Calculated properties

We ran r2SCAN+rVV10 on amorphous Ge–Te–Se (10 at.% Ge, 10 at.% Te and 80 at.% Se) (remark: a learned potential made the glass) and found that its specific heat capacity in the harmonic approximation at 100 K is 0.217 kJ/(kg K), its specific heat capacity in the harmonic approximation at 150 K is 0.253 kJ/(kg K), its specific heat capacity in the harmonic approximation at 200 K is 0.271 kJ/(kg K), its specific heat capacity in the harmonic approximation at 250 K is 0.280 kJ/(kg K), its specific heat capacity in the harmonic approximation at 300 K is 0.286 kJ/(kg K) and its specific heat capacity in the harmonic approximation at 400 K is 0.292 kJ/(kg K).
We ran r2SCAN+rVV10 on amorphous Si0.32As0.24Se0.44 (remark: a learned potential made the glass) and found that its specific heat capacity in the harmonic approximation at 100 K is 0.224 kJ/(kg K), its specific heat capacity in the harmonic approximation at 150 K is 0.284 kJ/(kg K), its specific heat capacity in the harmonic approximation at 200 K is 0.322 kJ/(kg K), its specific heat capacity in the harmonic approximation at 250 K is 0.345 kJ/(kg K), its specific heat capacity in the harmonic approximation at 300 K is 0.361 kJ/(kg K) and its specific heat capacity in the harmonic approximation at 400 K is 0.378 kJ/(kg K).